First-principles data

crystal; space group; case; method; remark; result
tetragonal CuPd₂Sc; P4/mmm, tetragonal; -; r²SCAN+rVV10; -; density of states within about 0.4 eV of the Fermi energy 0.351 states/eV per atom
orthorhombic CsGaH₄; Pnma, orthorhombic; Vac(Ga) (q = 0), calculated in a cell of 48 atoms; DFT-LDA; doubtful; "total magnetic moment per cell 0.000 μ_B; maximum spin magnetic moment on a single atom 0.000 μ_B"
tetragonal Co₂Fe₅NiPt₂; P4mm, tetragonal; (110) surface plane, 3.8 Å thick layer; DFT (PBEsol); -; net spin moment 1.98 Bohr magnetons per atom
TiAu2; I4/mmm; -; N12; -; density of states within about 0.4 eV of the Fermi energy 0.859 states/eV per atom
ordered Hf₀.₇₅Ti₀.₂₅Se₂; -; Vac(Se) (q = 0) (site 2 of 4) in a sheet, calculated in a cell of 36 atoms; HSE06 hybrid DFT; -; "calculated largest energy gap near the Fermi level 1.146 eV; calculated gap between the highest occupied and lowest unoccupied levels 0.388 eV"
Hf2ZrSiC4; P3m1; (11-20) surface, 8.7 Å film; r2SCAN meta-GGA; -; surface energy 1.75 J m⁻²
triclinic NbPt₇; P1̄, triclinic; -; r2SCAN meta-GGA; -; calculated Eg 0.00 eV
tetragonal FeMnNi₃Pd₃; P4mm, tetragonal; -; DFT (PBEsol); -; "density of states within about 0.4 eV of the Fermi energy 0.765 states/eV per atom; spin polarization near EF -27.24 %; maximum spin magnetic moment on a single atom 3.704 μ_B"